Simulation summary

When Al(NO3)2F (space group R-3) is calculated with r²SCAN+rVV10, the heat of formation is -1.19 eV/atom.
We ran r²SCAN on Lu4 O5 (space group P-3) and found that its heat of formation is -3.49 eV/atom.
We ran r²SCAN+rVV10 on Zr11P4S24 (space group C2/m) and found that its heat of formation is -1.51 eV/atom.
We ran r²SCAN+rVV10 on BiPd2ZrS6 (space group Pm) and found that its heat of formation is -0.79 eV/atom.
We ran r²SCAN+rVV10 on Ge2TaSe4 (space group P-6m2) and found that its heat of formation is -0.48 eV/atom.
We ran r²SCAN on HgZn3Se3S (space group R3m) and found that its heat of formation is -0.70 eV/atom.
We ran HSE on O6 Ru1 Y2 Zn1 (space group P21/c) and found that its heat of formation is -2.48 eV/atom.
When Bi1 Mn1 Ni2 (space group C2/m) is calculated with r²SCAN+rVV10, the heat of formation is -0.11 eV/atom.
When WFe3P2 (space group Pmn21) is calculated with r²SCAN, the heat of formation is -0.28 eV/atom.
When Cu1 F2 Mg1 O1 (space group P1) is calculated with r²SCAN, the heat of formation is -2.45 eV/atom.
We ran r²SCAN+rVV10 on B1 In1 Se5 Sn1 (space group P3) and found that its heat of formation is -0.40 eV/atom.
When Bi2 Si1 Ta3 (space group Cm) is calculated with r²SCAN, the heat of formation is -0.23 eV/atom.